a-Ga2O3, O atom (neighbours Ga at 1.86 Å (which has 4 O), Ga at 1.95 Å (5 O), Ga at 2.15 Å (5 O); 2.62 Å from the defect) at an O vacancy with one H 3.0 Å away (charge 0; as H on metal; the missing O was bonded to 3 Ga; the metals nearest to the vacant site are Ga at 1.2 Å, Ga at 1.8 Å, Ga at 2.5 Å, Ga at 3.1 Å and Ga at 3.2 Å) by DFT-r2SCAN (remark: not checked against measurements; a learned potential made the glass; this form is never the stable one in HSE06) → A_iso(¹⁷O) -48.1 MHz, oxygen-17 principal hyperfine parameter A of smallest magnitude -33.3 MHz, principal ¹⁷O hyperfine coupling constant of intermediate magnitude -33.7 MHz, largest-magnitude principal value of the ¹⁷O hyperfine tensor -77.4 MHz
In-Ga-Zn oxide (amorphous, 1:2:1 metal atomic ratio), O atom (neighbours Ga at 1.88 Å (which has 3 O), Zn at 1.95 Å (5 O), Zn at 2.06 Å (4 O), In at 2.18 Å (6 O); 2.83 Å from the defect) at an O vacancy (charge +1; the missing O was bonded to 3 Ga; nearest metals Ga at 1.8 Å, Ga at 1.9 Å, Ga at 2.2 Å, Zn at 2.8 Å and Ga at 3.5 Å) by HSE06 on r²SCAN geometries (remark: not checked against measurements; a learned potential made the glass; this form is never the stable one in HSE06) → A_iso(¹⁷O) -60.1 MHz, oxygen-17 principal hyperfine parameter A of smallest magnitude -49.6 MHz, principal ¹⁷O hyperfine coupling constant of intermediate magnitude -50.0 MHz, largest-magnitude principal value of the ¹⁷O hyperfine tensor -80.8 MHz